- chlorine interstitial in an ruthenium(0001)/amorphous HfO2/ruthenium(0001) stack, 1.8 Å from the outermost electrode layer at interface 1, areal density 10.5×10¹³ cm⁻²: LAK (remark: one site in one model; not checked against measurements) formation energy with E_F at the electrode Fermi level, relative to Cl2 molecules -1.28 eV
- substitutional C on the O site in the TiN(111)/m-HfO2(001)/TiN(111) metal–insulator–metal stack, interface 1, 1.4 Å from the electrode's outermost plane, site bonded to 2 Hf and 1 Ti, 6.3×10¹³ /cm²: LAK (remark: one site in one model; the defect moves or rebonds away from this site; not checked against measurements) formation energy E_form at the metal electrode's Fermi level (chemical potentials from graphite and the O2 molecule) 4.87 eV
- N-for-O substitution in amorphous HfO2 and amorphous SiO2 sandwiched between TiN(001) electrodes with 1.7 extra O per nm², 5.0 Å from the electrode's outer plane at interface 1 (with the amorphous HfO2), in the amorphous HfO2, at a site bonded to 4 Hf, 8.6×10¹³ per cm²: DFT (r2SCAN) (remark: one site in one model; not checked against measurements) formation energy at the Fermi energy of the electrode, using N2 and O2 molecules as chemical potential references 2.40 eV
- Al on Zr's site in a stack of amorphous ZrO2 between TiN(001) electrodes with 5.2 more O per nm², 2.5 Å from the electrode's outer plane at interface 1, at a site bonded to 1 N + 6 O, 8.6×10¹³ per cm²: hybrid DFT (HSE06) (remark: one site in one model; includes a wider rearrangement of the stack; a hybrid's energy for a metal is a doubtful reference; not checked against measurements) formation energy at the electrode's Fermi level, against fcc Al and hcp Zr 2.24 eV